Calculated properties

Q: What does DFT (r2SCAN) give for tetragonal GaPt₇Ca₂P₃ in I-4m2, No. 119?
A: The N(E) within ~0.4 eV of EF is 0.322 states/eV per atom.